1. CoSi3P3 in P21: r2SCAN shifted to the HSE06 gap n (E ∥ b, λ = 589 nm) 4.61, refractive index nearly perpendicular to (100) at a wavelength of 589 nm 4.70, n (λ = 589 nm, E at 4° to c) 4.92
2. CrSnIrO6 in P42nm: r2SCAN+U shifted to the HSE06 gap n⊥c (λ = 589 nm) 2.93, refractive index along the c axis at 589 nm 3.49